1. AlY$_{2}$LaC (P4/mmm, tetragonal): GGA-PBEsol DOS within ~0.4 eV of E$_{F}$ 0.601 states/eV per atom